Calculated properties

With DFT-PBEsol, we obtain for AgRu (P-6m2) (remark: without LO-TO splitting) a highest zone-center phonon of 216 cm-1. With MACE-MPA-0 (machine-learned potential), we obtain for a freestanding sheet of AgBP2S6 (-0.75% biaxial strain in its plane) (remark: without LO-TO splitting) a highest zone-center phonon of 632 cm-1.